r²SCAN gives GeSiAs₂ (space group No. 10) a ΔEf of -0.07 eV/atom. HSE gives Cs₂PbSi (space group No. 88) a ΔEf of -0.17 eV/atom. r2SCAN+rVV10 predicts that Y2BiSbTe2 (space group P4/nmm) has a ΔEf of -1.25 eV/atom. r²SCAN gives MgSi4C4 (space group P-6m2) a ΔEf of -0.17 eV/atom. r²SCAN gives Ca₇Rh (space group No. 166) (without spin polarization) a ΔEf of -0.04 eV/atom. SCAN predicts that LaIr₂B₂ (space group No. 70) has a ΔEf of -0.87 eV/atom. r²SCAN predicts that W₃MoAl₄B₄ (space group No. 44) has a ΔEf of -0.36 eV/atom. HSE06+D3 predicts that BaZn₂As₂ (space group No. 62) has a ΔEf of -0.85 eV/atom. HSE gives CuSbTeSe (space group P63mc) a ΔEf of -0.18 eV/atom. r2SCAN+U gives MnFeF5 (space group C2/c) a ΔEf of -2.76 eV/atom. r2SCAN+rVV10 predicts that Bi₇Te (space group No. 12) (without spin polarization) has a ΔEf of -0.01 eV/atom. r2SCAN+rVV10 gives Ti₄Ge₂N₇ (space group No. 164) a ΔEf of -1.31 eV/atom. r²SCAN gives AlGe2Si2As (space group P3m1) a ΔEf of -0.17 eV/atom. r²SCAN predicts that Ag₃Zn₃In (space group No. 107) has a ΔEf of 0.01 eV/atom. r²SCAN gives half-Heusler LuNiBi a ΔEf of -0.69 eV/atom. r2SCAN+rVV10 predicts that Li₂CaGe₂Te₄ (space group No. 166) has a ΔEf of -0.75 eV/atom. r²SCAN predicts that V₂MoGe₂ (space group No. 127) has a ΔEf of -0.17 eV/atom. GGA-PBEsol predicts that W₂Be₅B₄ (space group No. 69) has a ΔEf of -0.01 eV/atom. r²SCAN gives Cu₂CdTiS₄ (space group No. 7) a ΔEf of -0.86 eV/atom. HSE06+D3 gives SbOCl₂ (space group No. 70) a ΔEf of -0.89 eV/atom. r2SCAN+rVV10 gives KSmO₂ (space group No. 166) a ΔEf of -2.96 eV/atom. r2SCAN+rVV10 predicts that LiBSe₂ (space group No. 122) has a ΔEf of -0.67 eV/atom. HSE gives CdBe₅Te₆ (space group No. 157) a ΔEf of -0.48 eV/atom. r2SCAN+rVV10 gives Cu(NH₂)₂ (space group No. 12) a ΔEf of -0.10 eV/atom. r2SCAN+U predicts that Bi₂Co₄O₉ (space group No. 55) has a ΔEf of -1.23 eV/atom. r²SCAN predicts that TiGaAl₂ (space group No. 139) has a ΔEf of -0.44 eV/atom. r²SCAN predicts that SrTi₂SnO₆ (space group No. 155) has a ΔEf of -2.91 eV/atom. r²SCAN gives Ga₂SnGe₅ (space group No. 111) a ΔEf of 0.09 eV/atom. r2SCAN+rVV10 gives LiBe₂GaSe₄ (space group No. 121) a ΔEf of -0.95 eV/atom. HSE gives MgZnS₂ (space group No. 115) a ΔEf of -1.26 eV/atom. r²SCAN gives chalcopyrite copper aluminum disulfide (space group No. 122) a ΔEf of -0.97 eV/atom. r²SCAN predicts that CoSc₃O₆ (space group No. 148) has a ΔEf of -3.20 eV/atom.